First-principles data

r2SCAN run on 4H-SiC (P63mc), B on C's site, 4H polytype, charge -1, C3v symmetry finished: mean B–Si distance (defect B to 4 Si neighbours) = 1.907 Å, total spin moment m_spin = 0 μ_B